Simulation summary

Calculations on the reaction O-H* + Ru(EtCp)2 → O-Ru(EtCp)* + EtCpH (Ru(EtCp)2 = bis(ethylcyclopentadienyl)ruthenium) at a full inhibitor layer of pivalic acid (bound by tBuCOOH + OH* → C5H9O2* + H2O; 0.7 per nm²) on methylated amorphous SiO2 with 2.8 × 10¹⁴ Si-CH3/cm² and 1.4 × 10¹⁴ OH/cm² (SiOCH model) (simulation cell cross-section 1.45 nm²) with optB88-vdW//r²SCAN+rVV10 (remark: not checked against measurements; one patch of a glass that a learned potential made; the slab may have a lower form) yield an ETS relative to the separated reactants of 1.35 eV, an energy barrier with respect to the adsorbed state of 2.35 eV, a transition-state energy difference between the inhibited and uninhibited surfaces (inhibited − uninhibited, each at its best site) of 0.54 eV, an E(adsorbed products) − E(separated reactants) of 0.53 eV and a reaction energy between isolated reactants and isolated products of 1.98 eV. Calculations on the reaction [CH2O]* + HfCp2Me2 → Me* + [CH2O]Hf(C5H5)2Me* (HfCp2Me2 = bis(cyclopentadienyl)dimethylhafnium) at a full inhibitor layer of trimethoxy(propyl)silane (bound by Si(nPr)(OMe)3 → SiC5H13O2* + CH2O* + ½ H2; 2.0 per nm²) on clean (110) surface of tungsten (simulation cell cross-section 1.48 nm²) with rev-vdW-DF2//r²SCAN+rVV10 (remark: not checked against measurements; an unconfirmed saddle) yield an ETS relative to the separated reactants of 0.98 eV and an energy barrier with respect to the adsorbed state of 1.70 eV. Calculations on the reaction [C4H9O3P]H* + Ru(EtCp)2 → [C4H9O3P]Ru(EtCp)* + EtCpH (Ru(EtCp)2 = bis(ethylcyclopentadienyl)ruthenium) at a full inhibitor layer of butylphosphonic acid (bound by BuPO3H2 + OH* → PC4H10O3* + H2O; 1.4 per nm²) on amorphous WO3 with 4.1 OH per nm² (a model of tungsten's native oxide) (1.46 nm² cell) with rev-vdW-DF2//r²SCAN+rVV10 (remark: not checked against measurements; may be too low, as electrons probably enter the slab's coarsely sampled conduction band; one patch of a glass that a learned potential made) yield an ETS relative to the separated reactants of 1.60 eV, an E(adsorbed products) − E(separated reactants) of 0.70 eV and a reaction energy between isolated reactants and isolated products of 1.73 eV. Calculations on the reaction O-H* + GaMe3 → O-GaMe2* + CH4 (GaMe3 = trimethylgallium) at a full inhibitor layer of (dimethylamino)trimethylsilane (bound by SiMe3(NMe2) + H* → SiC3H9* + C2H7N; 2.7 per nm²) on amorphous Al2O3 surface with an OH density of 7.2 nm⁻² (simulation cell cross-section 1.11 nm²) with ωB97M-V//r²SCAN+rVV10 (remark: not checked against measurements; one patch of a glass that a learned potential made; the slab has a lower form) yield an ETS relative to the separated reactants of 0.38 eV, an energy barrier with respect to the adsorbed state of 1.02 eV, a transition-state energy difference between the inhibited and uninhibited surfaces (inhibited − uninhibited, each at its best site) of 1.11 eV, an E(adsorbed products) − E(separated reactants) of -1.58 eV and a reaction energy between isolated reactants and isolated products of -1.39 eV.